Calculated properties

Calculations on a 5-layer stack of WS2 in AbA CaC AbA BcB CbC stacking (sites lettered from the bottom, anions in capitals) with rev-vdW-DF2 (remark: not checked against measurements; this method probably binds layers somewhat too strongly) yield an interlayer E_bind (per interface) of 22.63 meV/Å^2.

Calculations on a bilayer of GaSe-type Ga2SSe (Se-Ga-Ga-S from the bottom) on SnS2 sliding from AbC AbbA to AbC BccB stacking (anion positions in capital letters, lowest plane first, strained to remove the lattice mismatch) with DFT (LDA) (remark: not checked against measurements; the LDA lacks long-range dispersion) yield an interlayer binding energy (in AbC AbbA stacking) of 9.93 meV/Å².

With rev-vdW-DF2, we obtain for 6L-WSe2 in the AbA–BcB–CaC–AbA–BcB–CaC stacking configuration (bottom-up stacking notation, uppercase anions) (remark: not checked against measurements; sensitive to the choice of valence shells) an interlayer E_bind (per interface) of 22.50 meV/Å^2.

Calculations on GaS multilayer (N = 4) with stacking sequence (AbbA)(BaaB)(AccA)(CaaC) (bottom-up stacking notation, uppercase anions) with DFT (LDA) (remark: not checked against measurements; the LDA lacks long-range dispersion) yield an interlayer E_bind (per interface) of 8.46 meV/Å^2.

With r2SCAN+rVV10, we obtain for a parallel bilayer of CdI2-type CaBr2 sliding from AbC AbC to AbC BcA stacking (sites lettered from the bottom, anions in capitals) (remark: not checked against measurements) an interlayer binding energy (in AbC BcA stacking) of 9.51 meV/Å², a sliding barrier relative to AbC BcA stacking of 16.14 meV per unit cell, a sliding barrier per area (out of AbC BcA stacking) of 1.045 meV/Å², an interlayer sliding barrier out of the AbC AbC stacking of 13.63 meV per unit cell and a peak interlayer shear stress (out of AbC BcA stacking) of 214 MPa.

With rev-vdW-DF2, we obtain for the interlayer sliding transition AbC AbC → AbC BcA in parallel bilayer MgI2 (bottom-up stacking notation, uppercase anions) (remark: not checked against measurements; sensitive to the choice of valence shells) an interlayer binding energy per unit area in AbC AbC stacking of 13.00 meV/Å^2, an interlayer sliding barrier out of the AbC AbC stacking of 16.75 meV per unit cell, an interlayer sliding barrier per area (AbC AbC start) of 1.121 meV/Å^2, a sliding barrier relative to AbC BcA stacking of 13.13 meV per unit cell and a maximum interlayer shear stress for sliding out of AbC AbC stacking of 227 MPa.

With rev-vdW-DF2, we obtain for a bilayer of GaSe-type Ga2SSe (Se-Ga-Ga-S from the bottom) on HfS2 sliding from AbC AccA to AbC BaaB stacking (sites lettered from the bottom, anions in capitals, strained to a common lattice) (remark: not checked against measurements; sensitive to the choice of valence shells) an interlayer binding energy (in AbC AccA stacking) of 17.58 meV/Å², an energy barrier to sliding out of AbC AccA stacking of 20.21 meV per unit cell, an energy barrier per interface area for sliding out of AbC AccA stacking of 1.748 meV/Å^2, an energy barrier to sliding out of AbC BaaB stacking of 5.26 meV per unit cell and a peak shear stress between the layers when sliding away from AbC AccA stacking of 349 MPa.

Calculations on a bilayer of PtSSe (Se-Pt-S from the bottom) on PtS2 sliding from AbC AcB to AbC BaC stacking (sites lettered from the bottom, anions in capitals, strained to a common lattice) with optB86b-vdW (remark: not checked against measurements; sensitive to the choice of valence shells) yield an interlayer adhesion energy in AbC AcB stacking of 24.03 meV/Å^2, an energy barrier for layer sliding, leaving AbC AcB stacking of 31.84 meV per unit cell, a sliding energy barrier per unit area, starting from AbC AcB stacking of 2.865 meV/Å^2, an energy barrier for layer sliding, leaving AbC BaC stacking of 18.11 meV per unit cell and a peak sliding shear stress from the AbC AcB stacking configuration of 659 MPa.

With optB86b-vdW, we obtain for a bilayer of α-In2Se3-type Al2Te3 (fourfold side up) on α-In2Se3-type Al2Te3 (fourfold side down) sliding from AbBcA BaCcB to AbBcA CbAaC stacking (bottom-up stacking notation, uppercase anions) (remark: not checked against measurements; sensitive to the choice of valence shells) an interlayer BE of 19.86 meV/Å^2 and a maximum interfacial shear stress between the sliding layers of 318 MPa.

With rev-vdW-DF2, we obtain for a 4-layer stack of MoSe2 in AbA BcB CbC AcA stacking (sites lettered from the bottom, anions in capitals) (remark: not checked against measurements; sensitive to the choice of valence shells) an interlayer E_bind (per interface) of 22.74 meV/Å^2.

With rev-vdW-DF2, we obtain for AbbA–BccB–CbbC–BaaB-stacked 4L GaSe (bottom-up stacking notation, uppercase anions) (remark: not checked against measurements; sensitive to the choice of valence shells) an interlayer E_bind (per interface) of 15.59 meV/Å^2.

With optB86b-vdW, we obtain for a bilayer of ZrSSe (Se-Zr-S from the bottom) on GaSe sliding from AbbA BaC to AbbA CbA stacking (anion positions in capital letters, lowest plane first, strained to remove the lattice mismatch) (remark: not checked against measurements; sensitive to the choice of valence shells) an interlayer binding energy (in AbbA CbA stacking) of 21.05 meV/Å², a ΔE_slide from AbbA CbA stacking of 25.60 meV per unit cell, a sliding barrier per area (out of AbbA CbA stacking) of 2.112 meV/Å², an Eb for sliding from AbbA BaC stacking of 6.97 meV per unit cell and a peak interlayer shear stress (out of AbbA CbA stacking) of 433 MPa.

Calculations on single-layer GaS on top of polar single-layer α-In2Se3 (2×2 GaS on the tetrahedral side of a √3×√3 polar layer strained to match, 30° twist, P toward GaS) with rev-vdW-DF2 (remark: not checked against measurements; sensitive to the choice of valence shells) yield an interlayer BE of 12.18 meV/Å^2 and an interlayer distance between facing atomic planes of 3.390 Å.

Calculations on a bilayer of MoSiGeN4 (N-Si-N-Mo-N-Ge-N from the bottom) sliding from AbBcBbA BcCaCcB to AbBcBbA CaAbAaC stacking (bottom-up stacking notation, uppercase anions) with rev-vdW-DF2 (remark: not checked against measurements; this method probably binds layers somewhat too strongly) yield an interlayer binding energy (in AbBcBbA CaAbAaC stacking) of 22.22 meV/Å², a sliding barrier (out of AbBcBbA CaAbAaC stacking) of 15.52 meV per unit cell, a sliding barrier per area (out of AbBcBbA CaAbAaC stacking) of 2.052 meV/Å² and a sliding barrier (out of AbBcBbA BcCaCcB stacking) of 9.98 meV per unit cell.

With r2SCAN+rVV10, we obtain for a bilayer of GaSe-type Ga2SSe (Se-Ga-Ga-S from the bottom) on PtSe2 sliding from AbC AbbA to AbC BccB stacking (sites lettered from the bottom, anions in capitals, strained to a common lattice) (remark: not checked against measurements) an interlayer binding energy (in AbC BccB stacking) of 16.65 meV/Å², an interlayer sliding barrier for sliding away from AbC BccB stacking of 16.90 meV per unit cell, a sliding barrier per area (out of AbC BccB stacking) of 1.445 meV/Å² and an E_barrier for interlayer sliding out of AbC AbbA stacking of 12.28 meV per unit cell.

Calculations on a 4-layer stack of H-MoTe2 in AbA BcB CaC AbA stacking (bottom-up stacking notation, uppercase anions) with rev-vdW-DF2 (remark: not checked against measurements; sensitive to the choice of valence shells) yield an interlayer E_bind (per interface) of 22.79 meV/Å^2.